[PET-OMat-S (machine-learned potential)] V-Cu-Al compound VCu₂Al [Fm3̄m, cubic]: volume per atom = 13.1 Å³ per atom
[revTPSS] Ba-Mg-La compound BaMg₃La₂ [P4/mmm, tetragonal]: calculated VBM–CBM gap = 0.00 eV
[DFT-PBEsol] Ce₂O₂S [P3̄m1, trigonal]: volume per atom = 17.6 Å³ per atom
[mBJ] tin silicide SnSi₂ [I4̄m2, tetragonal], pressurized to 4 GPa: calculated min. direct gap = 0.780 eV
[DFT-r2SCAN] rubidium silver titanium selenide Rb₂Ag₂TiSe₄ [C222, orthorhombic], in the K₂Ag₂TiSe₄ lattice: static εr = 8.7
[DFT-PBEsol] SnTiSiGeO₇ [P1, triclinic] (remark: without LO-TO splitting): ω_max(Γ) = 907 cm^-1
[TPSS] Ti₃Ta₂NbMo₃Al₃ [Cmm2, orthorhombic] (remark: doubtful: it includes the strain energy of another functional's geometry): mixing energy relative to TiNbMoAl and TiTaMoAl in the P4mm structure = 0.260 meV atom⁻¹
[DFT-HSE06] cesium hexafluoroaurate (CsAuF₆) [R3̄, rhombohedral]: calculated VBM–CBM gap = 4.59 eV